{"formula": "WIr2", "sg": "Cmcm", "xc": "r2SCAN", "net transport spin polarization along the majority-spin direction [%]": 0.00, "ωp,min over all directions [eV]": 2.69, "maximum plasma frequency over all directions [eV]": 6.08, "resistivity × mean free path (ρλ) [10⁻¹⁶ Ω m²]": 12.7, "resistivity–mean free path product along the most favorable axis [10⁻¹⁶ Ω m²]": 7.1, "resistivity times electron mean free path along the axis where the product is largest [10⁻¹⁶ Ω m²]": 30.9}
{"formula": "Pu2Ni3Si", "sg": "P6_3/mmc, No. 194", "xc": "r2SCAN", "net transport spin polarization along the majority-spin direction [%]": 0.00, "ωp,min over all directions [eV]": 1.46, "maximum plasma frequency over all directions [eV]": 1.83, "resistivity × mean free path (ρλ) [10⁻¹⁶ Ω m²]": 29.8, "resistivity–mean free path product along the most favorable axis [10⁻¹⁶ Ω m²]": 24.8, "resistivity times electron mean free path along the axis where the product is largest [10⁻¹⁶ Ω m²]": 33.1}
{"formula": "Mn2Co3Si", "sg": "P-3m1, No. 164", "xc": "r2SCAN", "net transport spin polarization along the majority-spin direction [%]": 100, "ωp,min over all directions [eV]": 3.36, "maximum plasma frequency over all directions [eV]": 3.97, "resistivity × mean free path (ρλ) [10⁻¹⁶ Ω m²]": 20.9, "resistivity–mean free path product along the most favorable axis [10⁻¹⁶ Ω m²]": 17.3, "resistivity times electron mean free path along the axis where the product is largest [10⁻¹⁶ Ω m²]": 23.4}
{"formula": "Cu2Si", "sg": "Fm-3m, No. 225", "xc": "r2SCAN", "net transport spin polarization along the majority-spin direction [%]": 0.00, "ωp,min over all directions [eV]": 9.23, "maximum plasma frequency over all directions [eV]": 9.23, "resistivity × mean free path (ρλ) [10⁻¹⁶ Ω m²]": 6.5, "resistivity–mean free path product along the most favorable axis [10⁻¹⁶ Ω m²]": 6.5, "resistivity times electron mean free path along the axis where the product is largest [10⁻¹⁶ Ω m²]": 6.5}
{"formula": "NiIr3Si2", "sg": "P-4m2, No. 115", "xc": "r2SCAN", "net transport spin polarization along the majority-spin direction [%]": 0.00, "ωp,min over all directions [eV]": 6.42, "maximum plasma frequency over all directions [eV]": 7.10, "resistivity × mean free path (ρλ) [10⁻¹⁶ Ω m²]": 8.0, "resistivity–mean free path product along the most favorable axis [10⁻¹⁶ Ω m²]": 7.5, "resistivity times electron mean free path along the axis where the product is largest [10⁻¹⁶ Ω m²]": 9.3}
{"formula": "Ni8Si", "sg": "I4/mmm", "xc": "r2SCAN", "net transport spin polarization along the majority-spin direction [%]": 38, "ωp,min over all directions [eV]": 5.35, "maximum plasma frequency over all directions [eV]": 5.43, "resistivity × mean free path (ρλ) [10⁻¹⁶ Ω m²]": 7.5, "resistivity–mean free path product along the most favorable axis [10⁻¹⁶ Ω m²]": 7.0, "resistivity times electron mean free path along the axis where the product is largest [10⁻¹⁶ Ω m²]": 7.9}
{"formula": "Fe3Ni13", "sg": "P-6m2", "xc": "r2SCAN", "net transport spin polarization along the majority-spin direction [%]": 79, "ωp,min over all directions [eV]": 5.45, "maximum plasma frequency over all directions [eV]": 5.82, "resistivity × mean free path (ρλ) [10⁻¹⁶ Ω m²]": 9.8, "resistivity–mean free path product along the most favorable axis [10⁻¹⁶ Ω m²]": 9.2, "resistivity times electron mean free path along the axis where the product is largest [10⁻¹⁶ Ω m²]": 11.4}
{"formula": "Rh3Al5", "sg": "Cmmm, No. 65", "xc": "r2SCAN", "net transport spin polarization along the majority-spin direction [%]": 0.00, "ωp,min over all directions [eV]": 3.95, "maximum plasma frequency over all directions [eV]": 5.38, "resistivity × mean free path (ρλ) [10⁻¹⁶ Ω m²]": 14.4, "resistivity–mean free path product along the most favorable axis [10⁻¹⁶ Ω m²]": 11.2, "resistivity times electron mean free path along the axis where the product is largest [10⁻¹⁶ Ω m²]": 18.4}
{"formula": "TaAl2", "sg": "Pnma", "xc": "r2SCAN", "net transport spin polarization along the majority-spin direction [%]": 0.00, "ωp,min over all directions [eV]": 3.38, "maximum plasma frequency over all directions [eV]": 4.33, "resistivity × mean free path (ρλ) [10⁻¹⁶ Ω m²]": 16.4, "resistivity–mean free path product along the most favorable axis [10⁻¹⁶ Ω m²]": 13.7, "resistivity times electron mean free path along the axis where the product is largest [10⁻¹⁶ Ω m²]": 21.5}
{"formula": "YNi5Al7", "sg": "Imm2, No. 44", "xc": "r2SCAN", "net transport spin polarization along the majority-spin direction [%]": 0.00, "ωp,min over all directions [eV]": 2.09, "maximum plasma frequency over all directions [eV]": 3.51, "resistivity × mean free path (ρλ) [10⁻¹⁶ Ω m²]": 27.2, "resistivity–mean free path product along the most favorable axis [10⁻¹⁶ Ω m²]": 17.6, "resistivity times electron mean free path along the axis where the product is largest [10⁻¹⁶ Ω m²]": 37.9}
{"formula": "MnCo7", "sg": "Fm-3m, No. 225", "xc": "r2SCAN", "net transport spin polarization along the majority-spin direction [%]": 70, "ωp,min over all directions [eV]": 5.98, "maximum plasma frequency over all directions [eV]": 5.98, "resistivity × mean free path (ρλ) [10⁻¹⁶ Ω m²]": 9.2, "resistivity–mean free path product along the most favorable axis [10⁻¹⁶ Ω m²]": 9.2, "resistivity times electron mean free path along the axis where the product is largest [10⁻¹⁶ Ω m²]": 9.2}
{"formula": "LiIr4Al3", "sg": "I4/mmm", "xc": "r2SCAN", "net transport spin polarization along the majority-spin direction [%]": 0.00, "ωp,min over all directions [eV]": 6.83, "maximum plasma frequency over all directions [eV]": 7.42, "resistivity × mean free path (ρλ) [10⁻¹⁶ Ω m²]": 10.6, "resistivity–mean free path product along the most favorable axis [10⁻¹⁶ Ω m²]": 10.0, "resistivity times electron mean free path along the axis where the product is largest [10⁻¹⁶ Ω m²]": 12.1}
{"formula": "LuThIr4", "sg": "F-43m, No. 216", "xc": "r2SCAN", "net transport spin polarization along the majority-spin direction [%]": 0.00, "ωp,min over all directions [eV]": 3.48, "maximum plasma frequency over all directions [eV]": 3.48, "resistivity × mean free path (ρλ) [10⁻¹⁶ Ω m²]": 14.7, "resistivity–mean free path product along the most favorable axis [10⁻¹⁶ Ω m²]": 14.7, "resistivity times electron mean free path along the axis where the product is largest [10⁻¹⁶ Ω m²]": 14.7}
{"formula": "ScMn2Al5", "sg": "I4/mmm, No. 139", "xc": "r2SCAN", "net transport spin polarization along the majority-spin direction [%]": 0.00, "ωp,min over all directions [eV]": 1.36, "maximum plasma frequency over all directions [eV]": 3.36, "resistivity × mean free path (ρλ) [10⁻¹⁶ Ω m²]": 24.5, "resistivity–mean free path product along the most favorable axis [10⁻¹⁶ Ω m²]": 17.6, "resistivity times electron mean free path along the axis where the product is largest [10⁻¹⁶ Ω m²]": 109.8}
{"formula": "MnFe3Al4", "sg": "P4/mmm", "xc": "r2SCAN", "net transport spin polarization along the majority-spin direction [%]": -7, "ωp,min over all directions [eV]": 2.73, "maximum plasma frequency over all directions [eV]": 3.08, "resistivity × mean free path (ρλ) [10⁻¹⁶ Ω m²]": 19.7, "resistivity–mean free path product along the most favorable axis [10⁻¹⁶ Ω m²]": 17.7, "resistivity times electron mean free path along the axis where the product is largest [10⁻¹⁶ Ω m²]": 25.5}
{"formula": "TbAl4", "sg": "Imma", "xc": "r2SCAN", "net transport spin polarization along the majority-spin direction [%]": 0.00, "ωp,min over all directions [eV]": 3.20, "maximum plasma frequency over all directions [eV]": 5.13, "resistivity × mean free path (ρλ) [10⁻¹⁶ Ω m²]": 22.8, "resistivity–mean free path product along the most favorable axis [10⁻¹⁶ Ω m²]": 15.0, "resistivity times electron mean free path along the axis where the product is largest [10⁻¹⁶ Ω m²]": 31.7}